According to HSE06 hybrid DFT, YbRu2P2 in I4/mmm, tetragonal has a formation energy from the elements of -1.10 eV per atom.

According to PET-OMat-S (machine-learned potential), Ba5Mg in P4/mmm, tetragonal has a formation energy from the elements of -0.01 eV per atom.

At the DFT (PBEsol) level, Y2PdZnAl4 in Amm2 shows a formation energy from the elements of -0.63 eV per atom.

According to r2SCAN meta-GGA, W3MoSi2C6 in P3m1, trigonal has a formation energy from the elements of 0.31 eV per atom.

At the DFT-LDA level, Na2BaSnCl6 in R3, rhombohedral shows a formation energy from the elements of -1.93 eV per atom.

According to DFT-LDA, ScGeIO6 in P312, trigonal (remark: doubtful: it includes the strain energy of another functional's geometry) has a formation energy from the elements of -1.57 eV per atom.

At the rev-vdW-DF2 level, ScIrPtSn in I-4m2, tetragonal shows a formation energy from the elements of -0.66 eV per atom.

According to rVV10, WMo2S5Se in P3m1, trigonal has a formation energy from the elements of -0.88 eV per atom.

According to BLYP, Rb3AuI2 in Immm (remark: doubtful: it includes the strain energy of another functional's geometry) has a formation energy from the elements of -1.31 eV per atom.

At the DFT-LDA level, ordered ZnS0.5Se0.5 in P-4m2, tetragonal shows a formation energy from the elements of -0.81 eV per atom.

At the HSE06 hybrid DFT level, Cu3Y3SeS5 in P31m (remark: doubtful: it includes the strain energy of another functional's geometry) shows a formation energy from the elements of -1.29 eV per atom.

According to r²SCAN+rVV10, ScRhPd2 in P4/mmm, tetragonal has a formation energy from the elements of -0.74 eV per atom.